According to DFT-HSE06, the (110) surface plane of SrCaSn (space group F-43m, #216) (13.6 Å film) has a surface energy of 0.58 J/m2. At the DFT-r2SCAN level, substitutional Zn on the Al site (next to 3 Ag and 9 Al) in AgCuAl2 (space group P3m1, #156) (1 in 18) shows a density of states within about 0.4 eV of the Fermi level of 0.266 states/eV per atom. At the r2SCAN+SOC level, LiCd3Ti4Al4Ga4 (space group Fmm2, #42) (remark: doubtful: it includes the strain energy of another functional's geometry) shows a formation energy of -0.28 eV/atom. At the DFT-PBEsol level, Ag4Al (space group I4/m, #87) shows a lowest optical phonon at the zone centre (negative if imaginary) of 81.23 cm⁻¹. According to DD-PBE0, Ni substituting for Fe in LiFeW2O8 (space group C2/c) (1 in 4) (remark: not the ground state; doubtful) has a calculated widest gap near the Fermi level of 1.787 eV. According to DFT-r2SCAN, the (010) surface of CaYO2Cl (space group C2/m) (5.9 Å film) has an ionization potential of 5.22 eV. At the DFT-PBEsol level, BaMg2AuAg (space group I4mm) shows a volume of 25.0 Å³/atom. At the PET-OMAD-S+D3(BJ) (machine-learned potential) level, the (010) surface plane of InGaBP3 (space group Cm, #8) (9.1 Å film) shows a surface energy of 1.05 J/m2. According to DFT-PBEsol, a (010)-oriented slab of PtNi2 (about 11 Å thick, with Fe for the outermost Ni) has a magnetic moment of 0.99 μB/atom. At the r2SCAN+D3(BJ)-ATM level, Ti2Si (space group I4/mcm) shows a density of states within about 0.4 eV of the Fermi level of 0.546 states/eV per atom. At the r2SCAN-L level, MgPdAg6 (space group Fmmm, #69) shows a density of states within about 0.4 eV of the Fermi level of 0.318 states/eV per atom. At the r2SCAN+SOC level, neutral Ag on the Au site (10-fold site) in Au7Ag2In2 (space group C2/m, #12) (33-atom cell, from the pure elements) (remark: doubtful: it includes the strain energy of another functional's geometry) shows a formation energy of 0.28 eV. At the DFT-PBEsol level, substitutional In on the Zn site in Ag5ZnSb (space group P4/mmm, #123) (12.5% In) (remark: doubtful) shows a density of states within about 0.4 eV of the Fermi level of 0.339 states/eV per atom. According to DFT-HSE06, Ba2CaS3 (space group Immm, #71) has a volume of 29.6 Å³/atom. At the r2SCAN+SOC level, the (110) surface plane of Zr2NbRh (space group P4/mmm, #123) (11.6 Å film) shows a surface energy of 1.92 J/m2. At the WC level, Mo2Si5C7 (space group R3m, #160) shows a density of states within about 0.4 eV of the Fermi level of 0.268 states/eV per atom.